Cs<sub>8</sub>CdIn<sub>10</sub> (P4/nnc, No. 126) by r2SCAN -> density 4.23 g/cc, cohesive energy of the solid 1.86 eV per atom
ScTiB<sub>4</sub> (Pmmm, No. 47), (021) surface by r2SCAN -> E<sub>surf</sub> 2.87 J/m^2
gallium vanadate (P-1, No. 2) by r²SCAN+U -> shear modulus μ 49 GPa, Young's modulus 128 GPa
tetradymite-type Sb<sub>2</sub>Te<sub>2</sub>Se by r²SCAN+rVV10 -> density 6.15 g/cc, formation energy with respect to competing phases -11 meV per atom, cohesive energy of the solid 2.84 eV per atom
CsCuHfTe<sub>3</sub> (P2<sub>1</sub>/m, No. 11), temperature: 600, bands: hse06, doping: 19 by Boltzmann transport in two models of scattering (r²SCAN's bands fitted to HSE06's, with spin-orbit coupling) -> two-signed thermoelectric power at T = 600 K 0.0 μV/K
CaAg (Cmcm) by r2SCAN -> smallest eigenvalue of the plasma frequency tensor 4.48 eV, second-highest principal plasma energy divided by the highest 0.76, flat-surface solar absorptance 28 %, Q<sub>LSP</sub> (−ε′/ε″) at 1064 nm 1.17, reflectance at 1064 nm 79 %, 1064 nm reflectivity contrast between light polarizations 7 points
Cd4BeS5 (I-4) by r²SCAN, quasi-harmonic to first order -> direction-averaged linear expansion coefficient α<sub>L</sub>(300 K) computed with the r2SCAN functional 5.6 ppm/°C, mean α<sub>L</sub> (r²SCAN, 300–1000 K) 6.6 ppm/°C, r2SCAN Grüneisen parameter γ at 300 K 0.67, thermal pressure coefficient αK_T at 300 K calculated with r²SCAN 1.10 MPa/K
Pb<sub>3</sub>Bi<sub>2</sub>Te<sub>6</sub> (Fddd, No. 70) by r²SCAN+rVV10 -> shear modulus μ 23 GPa, Young's modulus 57 GPa
β-yttrium disilicate, (110) surface by r2SCAN -> E<sub>surf</sub> 1.12 J/m^2
Ni<sub>3</sub>SiO<sub>6</sub> (R3, No. 146) by r²SCAN+U -> E<sub>form</sub> -1.63 eV per atom
Mo<sub>3</sub>O<sub>7</sub>F<sub>2</sub> (C2, No. 5) by r²SCAN, for the best-conducting or the mean polarisation -> E<sub>pl</sub> of the lowest plasmon mode (best-conducting or average polarization) 2.00 eV
PdF2-type magnesium fluoride by DD-r²SCANH -> smallest vertical gap relative to the band gap E<sub>g</sub>, both from DD-r2SCANH 0.00 eV
Na2PbNiO4 (P4122), temperature: 300 by Boltzmann equation in r²SCAN+U -> mean relative phonon linewidth at 300 K (r2SCAN+U) 2.3 %, wave-like tunneling fraction of the lattice thermal conductivity at 300 K from the Boltzmann transport equation with r2SCAN+U 7.92 %
Rh<sub>11</sub>VO<sub>18</sub> (P-3, No. 147) by r²SCAN+U with the gap of HSE06, with independent particles -> film k at 365 nm 1.79, film n at 365 nm 4.05
Fe2TaGa (Fm-3m), (210) surface by r2SCAN -> E<sub>surf</sub> 2.43 J/m^2
SrLa<sub>2</sub>O<sub>4</sub> (Fd-3m, No. 227) by HSE06 -> calculated minimum direct band gap 5.16 eV, calculated fundamental gap including spin–orbit effects 5.13 eV, density 5.23 g/cc, formation energy with respect to competing phases 61 meV per atom